Simulation summary

[r2SCAN+rVV10] m-Hf₀.₅Zr₀.₅O₂ (001) slab in vacuum (P21/c, 6 cation layers), Hf and Zr in alternate planes, 2×1 cell, bare, doped with 1 N for O and 1 F for O per 53 Å² cell, dopants in the middle layers (remark: not checked against measurements): mean change on doping in the bond vectors of cation layer 1 (counted from the face with the higher vacuum level before doping) = 0.01 Å, mean change on doping in the bond vectors of cation layer 2 (counted from the face with the higher vacuum level before doping) = 0.02 Å, mean change on doping in the bond vectors of cation layer 3 (counted from the face with the higher vacuum level before doping) = 0.04 Å, mean change on doping in the bond vectors of cation layer 4 (counted from the face with the higher vacuum level before doping) = 0.13 Å, mean change on doping in the bond vectors of cation layer 5 (counted from the face with the higher vacuum level before doping) = 0.06 Å, mean change on doping in the bond vectors of cation layer 6 (counted from the face with the higher vacuum level before doping) = 0.03 Å